Computed values

* MnNi (space group P4/nmm): r2SCAN net spin moment 0.00 μB/atom
* Cu<sub>2</sub>SiSe<sub>3</sub> (space group No. 44): r2SCAN+rVV10 net spin moment 0.00 μB/atom
* Mg<sub>2</sub>PBr (space group No. 33): r2SCAN net spin moment 0.00 μB/atom
* Tl(OH)<sub>2</sub>F (space group No. 5): r2SCAN+rVV10 net spin moment 0.00 μB/atom
* CsB<sub>2</sub>C<sub>4</sub>N (space group No. 15): r2SCAN+rVV10 net spin moment 0.00 μB/atom
* Sr<sub>2</sub>GeSe<sub>2</sub>S<sub>2</sub> (space group No. 40): r2SCAN+rVV10 net spin moment 0.00 μB/atom
* Zr<sub>7</sub>WB<sub>16</sub> (space group No. 166): r2SCAN net spin moment 0.00 μB/atom
* Hg<sub>2</sub>GeSe<sub>4</sub> (space group No. 82): r2SCAN net spin moment 0.00 μB/atom
* Sr3LaZr4AsO11 (space group P21): r2SCAN net spin moment 0.00 μB/atom
* Ra<sub>2</sub>MgH<sub>2</sub>O<sub>2</sub> (space group No. 139): HSE06 net spin moment 0.00 μB/atom
* Mg<sub>3</sub>Ga<sub>4</sub>O<sub>9</sub> (space group No. 12): HSE06 net spin moment 0.00 μB/atom
* Na<sub>2</sub>BiSbO<sub>6</sub> (space group No. 146): HSE06 net spin moment 0.00 μB/atom
* KLiCu2Si4O12 (space group C2/m): r2SCAN+U net spin moment 0.00 μB/atom
* Ba<sub>5</sub>B<sub>3</sub>N<sub>6</sub> (space group No. 229): r2SCAN+rVV10 net spin moment 0.05 μB/atom
* Cs2HfCl6 (space group Fm-3m): HSE06+D3 net spin moment 0.00 μB/atom
* Tl<sub>2</sub>Si<sub>2</sub>Se<sub>5</sub> (space group No. 63): r2SCAN net spin moment 0.00 μB/atom